Computed values

Crystal; Symmetry; Functional; Reciprocal of the direction-averaged inverse hole effective mass [m₀]
Mo3SeS5; Cm; LDA; 0.680